Simulation summary

Within r2SCAN, orthorhombic NbGe (space group Immm, orthorhombic) (under uniaxial strain of +0.75% in the [100] direction) is found to have a volume of 17.7 Å³ per atom.